Relaxed structures from a DFT study of these cases:
- Pd in place of one Mo atom 1.2 Å below the Si-terminated hexagonal MoSi2(10-11) surface
- Pd in place of one Mo atom 1.7 Å below the Si-terminated hexagonal MoSi2(10-11) surface
- Pd in place of one Mo atom 2.4 Å below the Si-terminated hexagonal MoSi2(10-11) surface
- Pd in place of one Mo atom 4.6 Å below the Si-terminated hexagonal MoSi2(10-11) surface

They can include metastable forms, forms that only their symmetry keeps from distorting, and reference structures, such as a clean host or a free molecule. Many lattices were held, and may come from another functional. Learned potentials proposed many of the starting structures, and made any amorphous part.

A slab (17 Mo, 1 Pd and 40 Si atoms), relaxed in rev-vdW-DF2 with the first 18 atoms held:
58
Lattice="8.0505 0 0 -2.6412 8.8361 0 0 0 23.8" pbc="T T F"
Si 4.406 2.539 5.5
Si 6.859 3.272 5.518
Si 3.085 6.957 5.5
Si 5.538 7.69 5.518
Si 1.932 0.578 6.096
Si 0.611 4.996 6.096
Mo 4.406 0.114 6.648
Si 6.879 0.835 6.639
Mo 3.085 4.532 6.648
Si 5.559 5.253 6.639
Mo 0.622 2.592 7.217
Mo -0.699 7.01 7.217
Si 3.085 2.107 7.795
Mo 5.548 2.862 7.786
Si 1.764 6.525 7.795
Mo 4.228 7.28 7.786
Si 0.632 0.189 8.338
Si -0.689 4.607 8.338
Si 5.503 0.475 8.888
Si 1.75 4.177 8.876
Si 4.188 4.898 8.893
Si 0.432 8.586 8.87
Si 7.317 2.182 9.496
Si 5.994 6.602 9.5
Si 4.221 2.449 10.027
Si 2.892 6.856 10.039
Mo 1.737 1.715 10.092
Mo 0.412 6.137 10.071
Mo 5.993 4.214 10.623
Mo 4.66 8.622 10.59
Mo 4.198 0.048 11.178
Si 0.407 3.708 11.217
Mo 2.874 4.465 11.204
Si -0.911 8.136 11.207
Si 5.964 1.795 11.731
Si 4.661 6.216 11.754
Si 0.324 1.306 12.302
Si 2.914 2.118 12.317
Si -0.963 5.772 12.339
Si 1.527 6.518 12.368
Si 4.646 3.855 13.042
Si 3.295 8.248 13.006
Mo -0.94 3.286 13.407
Mo -2.278 7.791 13.382
Si 1.51 4.116 13.499
Si 0.193 8.456 13.493
Mo 4.593 1.401 14.041
Mo 3.337 5.824 14.091
Pd 1.503 1.72 14.48
Mo 0.155 6.067 14.533
Si 7.053 0.961 14.729
Si 5.811 5.33 14.885
Si 3.298 3.428 15.244
Si 1.916 7.834 15.204
Si 4.52 7.592 15.747
Si 5.83 2.993 15.783
Si 0.111 3.705 15.799
Si -1.162 7.863 15.799

A slab (17 Mo, 1 Pd and 40 Si atoms), relaxed in rev-vdW-DF2 with the first 18 atoms held:
58
Lattice="8.0505 0 0 -2.6412 8.8361 0 0 0 23.8" pbc="T T F"
Si 4.406 2.539 5.5
Si 6.859 3.272 5.518
Si 3.085 6.957 5.5
Si 5.538 7.69 5.518
Si 1.932 0.578 6.096
Si 0.611 4.996 6.096
Mo 4.406 0.114 6.648
Si 6.879 0.835 6.639
Mo 3.085 4.532 6.648
Si 5.559 5.253 6.639
Mo 0.622 2.592 7.217
Mo -0.699 7.01 7.217
Si 3.085 2.107 7.795
Mo 5.548 2.862 7.786
Si 1.764 6.525 7.795
Mo 4.228 7.28 7.786
Si 0.632 0.189 8.338
Si -0.689 4.607 8.338
Si 5.502 0.479 8.89
Si 1.748 4.172 8.88
Si 4.177 4.897 8.892
Si 0.428 8.592 8.875
Si 7.32 2.188 9.499
Si 5.998 6.609 9.488
Si 4.208 2.447 10.043
Si 2.879 6.866 10.047
Mo 1.739 1.716 10.089
Mo 0.399 6.134 10.062
Mo 5.98 4.211 10.602
Mo 4.668 8.636 10.617
Mo 4.198 0.032 11.18
Si 0.397 3.711 11.23
Mo 2.859 4.477 11.191
Si -0.911 8.124 11.235
Si 5.973 1.798 11.728
Si 4.691 6.215 11.67
Si 1.448 6.504 12.349
Si 0.355 1.353 12.355
Si 2.819 2.108 12.4
Si -0.988 5.747 12.377
Si 4.598 3.838 13.049
Si 3.333 8.29 12.957
Mo 7.039 3.347 13.395
Mo -2.297 7.724 13.406
Si 1.498 4.061 13.565
Si 0.197 8.479 13.557
Pd 3.312 5.863 13.882
Mo 4.67 1.359 14.025
Mo 1.444 1.674 14.58
Mo 0.211 6.088 14.557
Si 7.096 0.918 14.768
Si 5.899 5.422 15.023
Si 2.01 7.821 15.237
Si 3.359 3.163 15.328
Si 5.806 3.053 15.795
Si 0.134 3.652 15.753
Si 4.589 7.349 15.811
Si -1.099 8.096 15.759

A slab (17 Mo, 1 Pd and 40 Si atoms), relaxed in rev-vdW-DF2 with the first 18 atoms held:
58
Lattice="8.0505 0 0 -2.6412 8.8361 0 0 0 23.8" pbc="T T F"
Si 4.406 2.539 5.5
Si 6.859 3.272 5.518
Si 3.085 6.957 5.5
Si 5.538 7.69 5.518
Si 1.932 0.578 6.096
Si 0.611 4.996 6.096
Mo 4.406 0.114 6.648
Si 6.879 0.835 6.639
Mo 3.085 4.532 6.648
Si 5.559 5.253 6.639
Mo 0.622 2.592 7.217
Mo -0.699 7.01 7.217
Si 3.085 2.107 7.795
Mo 5.548 2.862 7.786
Si 1.764 6.525 7.795
Mo 4.228 7.28 7.786
Si 0.632 0.189 8.338
Si -0.689 4.607 8.338
Si 1.756 4.182 8.85
Si 5.496 0.467 8.894
Si 4.185 4.891 8.892
Si 0.426 8.589 8.868
Si 7.303 2.173 9.501
Si 5.984 6.605 9.508
Si 4.205 2.435 10.038
Si 2.894 6.861 10.048
Mo 1.724 1.712 10.076
Mo 0.404 6.135 10.065
Mo 4.659 8.633 10.641
Mo 5.985 4.196 10.668
Si 0.431 3.724 11.118
Mo 4.189 0.03 11.185
Mo 2.842 4.464 11.172
Si -0.903 8.12 11.212
Si 5.938 1.768 11.764
Si 4.659 6.179 11.773
Si 0.427 1.283 12.326
Si -0.944 5.815 12.339
Si 2.845 2.1 12.366
Si 1.533 6.506 12.387
Si 4.638 3.835 12.958
Si 3.33 8.275 13.01
Pd -0.858 3.329 13.298
Mo -2.274 7.739 13.404
Si 1.601 4.092 13.549
Si 0.218 8.496 13.522
Mo 4.707 1.422 14.041
Mo 3.399 5.798 14.021
Mo 1.492 1.679 14.521
Mo 0.175 6.05 14.541
Si 7.166 0.795 14.865
Si 5.778 5.596 15.085
Si 3.334 3.388 15.184
Si 1.994 7.735 15.156
Si 5.914 3.13 15.626
Si 0.236 3.653 15.689
Si -1.104 8.034 15.742
Si 4.484 7.463 15.886

A slab (17 Mo, 1 Pd and 40 Si atoms), relaxed in rev-vdW-DF2 with the first 18 atoms held:
58
Lattice="8.0505 0 0 -2.6412 8.8361 0 0 0 23.8" pbc="T T F"
Si 4.406 2.539 5.5
Si 6.859 3.272 5.518
Si 3.085 6.957 5.5
Si 5.538 7.69 5.518
Si 1.932 0.578 6.096
Si 0.611 4.996 6.096
Mo 4.406 0.114 6.648
Si 6.879 0.835 6.639
Mo 3.085 4.532 6.648
Si 5.559 5.253 6.639
Mo 0.622 2.592 7.217
Mo -0.699 7.01 7.217
Si 3.085 2.107 7.795
Mo 5.548 2.862 7.786
Si 1.764 6.525 7.795
Mo 4.228 7.28 7.786
Si 0.632 0.189 8.338
Si -0.689 4.607 8.338
Si 4.252 4.911 8.836
Si 5.513 0.473 8.883
Si 1.721 4.15 8.852
Si 0.431 8.6 8.864
Si 7.322 2.182 9.5
Si 6.015 6.614 9.508
Si 4.253 2.398 10.014
Si 2.881 6.926 10.018
Mo 1.751 1.753 10.084
Mo 0.437 6.113 10.101
Mo 5.957 4.224 10.616
Mo 4.67 8.627 10.623
Pd 2.911 4.456 11.109
Mo 4.203 0.05 11.179
Si 0.396 3.75 11.184
Si -0.897 8.136 11.241
Si 5.984 1.817 11.755
Si 4.673 6.205 11.8
Si 0.381 1.364 12.338
Si 2.825 2.06 12.39
Si -0.925 5.776 12.364
Si 1.497 6.586 12.435
Si 4.728 3.883 13.031
Si 3.339 8.27 13.015
Mo -0.891 3.371 13.371
Mo -2.267 7.775 13.401
Si 0.21 8.514 13.574
Si 1.5 4.108 13.72
Mo 4.682 1.435 14.002
Mo 3.373 5.824 14.011
Mo 1.493 1.686 14.551
Mo 0.173 6.125 14.592
Si 7.146 0.938 14.797
Si 5.829 5.429 14.861
Si 3.362 3.353 15.156
Si 2.013 7.816 15.184
Si 5.875 3.099 15.711
Si 0.16 3.638 15.815
Si 4.527 7.497 15.778
Si -1.157 8.074 15.777
